Calculated properties

According to r2SCAN, Nb-site W in A15 niobium-germanium (1 out of 24) has an energy of substitution of 0.4 eV.